Simulation summary

According to DFT (PBEsol), MoCu3Co2 [P-6m2] has a density of 9.347 g cm⁻³, a mean nearest-neighbour distance of 2.521 Å, an a of 2.553 Å, a lattice parameter c of 12.73 Å and a mean distance between the copper site and the 12 closest atoms of 2.569 Å.

At the DFT (PBEsol) level, Nb3Cr5C4 [P4mm] (spins alternating (110) planes) shows a density of 7.397 g cm⁻³ and a mean nearest-neighbour distance of 1.985 Å.

At the r2SCAN meta-GGA level, the Ba-Li-Ag-In compound Ba2LiAg3In4 [P-4m2] shows a density of 6.535 g cm⁻³, a mean nearest-neighbour distance of 2.992 Å, an a of 4.871 Å, a lattice parameter c of 11.40 Å and a first-shell ⟨d⟩ at the In site of 2.831 Å.

At the DFT (PBEsol) level, silver bismuth fluoride (AgBiF4) [Pmn21] shows a density of 7.675 g cm⁻³, a mean nearest-neighbour distance of 2.347 Å, an a of 3.683 Å, a cell length b of 6.416 Å, a lattice parameter c of 7.195 Å and a mean distance between the bismuth site and the 6 closest atoms of 2.382 Å.

According to r2SCAN meta-GGA, ZrV2C2 [Immm] has a density of 5.844 g cm⁻³, a mean nearest-neighbour distance of 2.073 Å, an a of 3.116 Å, a cell length b of 3.999 Å, a lattice parameter c of 9.903 Å and a mean distance between the zirconium site and the 4 closest atoms of 2.301 Å.

According to r2SCAN meta-GGA, Al3B3N3P2As [P1] has a density of 3.399 g cm⁻³, a mean nearest-neighbour distance of 1.755 Å, an a of 5.631 Å, a cell length b of 6.429 Å and a lattice parameter c of 7.928 Å.

At the r2SCAN meta-GGA level, Hf6C2B [P-31c] shows a density of 12.11 g cm⁻³, a mean nearest-neighbour distance of 2.279 Å, an a of 5.730 Å and a lattice parameter c of 10.66 Å.

At the DFT (PBEsol) level, the Co-Au-Ni compound Co3AuNi4 [Cm] shows a density of 11.12 g cm⁻³, a mean nearest-neighbour distance of 2.442 Å, an a of 16.38 Å, a cell length b of 2.542 Å, a lattice parameter c of 4.381 Å and a cell angle beta (conventional cell) of 95.08 degrees.

At the r2SCAN meta-GGA level, vanadium gallium selenide (VGaSe2) [R-3m] shows a density of 5.513 g cm⁻³, a mean nearest-neighbour distance of 2.572 Å, an a of 3.294 Å, a lattice parameter c of 26.80 Å and a mean distance between the selenium site and the 4 closest atoms of 2.572 Å.

According to DFT (PBEsol), the Ti-Ga compound Ti3Ga7 [C2/m] has a density of 6.908 g cm⁻³, a mean nearest-neighbour distance of 2.673 Å, an a of 14.50 Å, a cell length b of 3.825 Å, a lattice parameter c of 5.548 Å and a cell angle beta (conventional cell) of 99.20 degrees.

At the r2SCAN meta-GGA level, PdCo3GeSi3 [R3] shows a density of 7.769 g cm⁻³, a mean nearest-neighbour distance of 2.341 Å, an a of 6.380 Å, a lattice parameter c of 8.006 Å and a mean distance between the cobalt site and the 13 closest atoms of 2.597 Å.

According to DFT (PBEsol), Ag2LaRh [Cmcm] has a density of 9.284 g cm⁻³, a mean nearest-neighbour distance of 2.651 Å, an a of 4.472 Å, a cell length b of 9.553 Å, a lattice parameter c of 7.662 Å and a mean distance between the silver site and the 12 closest atoms of 3.074 Å.

According to r2SCAN meta-GGA, titanium scandium indium nitride (Ti6ScInN2) [P4/mmm] has a density of 5.248 g cm⁻³, a mean nearest-neighbour distance of 2.278 Å, an a of 4.223 Å, a lattice parameter c of 8.428 Å and a mean distance between the scandium site and the 12 closest atoms of 2.988 Å.

According to DFT (PBEsol), rubidium sodium ruthenium fluoride (RbNaRuF6) [P312] has a density of 3.259 g cm⁻³, a mean nearest-neighbour distance of 2.066 Å, an a of 5.718 Å, a lattice parameter c of 5.822 Å and a mean distance between the ruthenium site and the 6 closest atoms of 1.926 Å.

At the r2SCAN meta-GGA level, Ca2CdPt4Ge3 [P-4m2] shows a density of 10.18 g cm⁻³, a mean nearest-neighbour distance of 2.639 Å, an a of 4.284 Å, a lattice parameter c of 10.58 Å and a mean distance between the cadmium site and the 4 closest atoms of 2.659 Å.

At the DFT (PBEsol) level, zinc nickel sulfide (ZnNi3S4) [P-43m] shows a density of 4.860 g cm⁻³, a mean nearest-neighbour distance of 2.237 Å, an a of 5.018 Å and a mean distance between the zinc site and the 4 closest atoms of 2.317 Å.